We ran LDA on r²SCAN+rVV10 geometries on an M-phase (P21/c) Hf₀.₅Zr₀.₅O₂ (1̄11) film with 6 layers of metal ions and vacuum on both sides (Hf and Zr in alternate planes, bare, doped with 1 Y for Hf and 1 interstitial H per 44 Å² cell, dopants in the outermost cation layer) (remark: not checked against measurements) and found that its dissolution energy of bixbyite Y₂O₃ and H₂O in the host, releasing monoclinic HfO₂ is -1.780 eV per Y and its ΔE_vac(doped) − ΔE_vac(undoped) with ΔE_vac taken as dopant-side face minus far face is -0.92 eV. When a free-standing (101) film of 6 cation layers cut from tetragonal (P42/nmc) ZrO2 (indexed on a 3.6 × 3.6 × 5.2 Å cell, bare, doped with 1 Y for Zr and 1 interstitial H per 45 Å² cell, dopants in the outermost cation layer) is calculated with r²SCAN on r²SCAN+rVV10 geometries (remark: not checked against measurements), the dissolution energy of bixbyite Y₂O₃ and H₂O in the host, releasing monoclinic ZrO₂ is -1.753 eV per Y and the ΔE_vac(doped) − ΔE_vac(undoped) with ΔE_vac taken as dopant-side face minus far face is -1.27 eV.